{"compound": "wurtzite AlN with Y on 16.7% of the cation sites, with the dopants filling whole columns along c", "system": "stress-free, Al40Y8N48 cell", "method": "DFT (LDA)", "remark": "the same calculation in r2SCAN+rVV10 missed its lab check", "ε∞ perpendicular to c": 5.09, "electronic dielectric constant along [0001]": 5.12}